Simulation summary

Compound	Case	Theory	Remark	Result
Si(100) 2×1 with both atoms of every dimer bearing one Cl	etch step (*Si)2SiCl2 + Br(g) → (*Si)SiBrCl2 + *Si• (Br• breaking the Si-Si back bond; once the site has reacted with 1 Cl2), in-plane supercell area: 1.18 nm2	r²SCAN+rVV10	includes the strain of a crowded layer; the path was followed in a higher electronic state; without the halogen atom's spin-orbit coupling	ZPVE correction to ΔE_rxn (product relative to separated reactants) 0.03 eV
H-Ge(110) surface with each top Ge atom singly terminated	etch step (*Ge)(*GeH)2Ge(OCH3) + HF(g) → (*Ge)(*GeH)GeF(OCH3) + *GeH2 (HF breaking the Ge-Ge chain bond), lateral cell size: 1.36 nm²	r²SCAN+rVV10	its k-points omit Γ, so the gap may be too wide	slab valence band maximum (VBM) including surface states, relative to vacuum, before reaction -4.85 eV; energy of the lowest unoccupied state of the initial slab, referenced to vacuum -2.71 eV